Computed values

clean Cu(111), inhibitor layer of butyl(dimethylamino)dimethylsilane (bound by SiMe2(nBu)(NMe2) → SiC8H20N* + ½ H2), A = 1.48 nm², θ = 0.7 molecules nm⁻² | r2SCAN+rVV10 | mean length of the C-Cu bonds to the surface 2.24 Å | mean length of the N-Cu bonds to the surface 2.21 Å | mean Bader charge of a molecule's largest adsorbed fragment -0.37 e | change in the cell's dipole moment from the uninhibited surface (positive if its positive end points outward) 0.83 e Å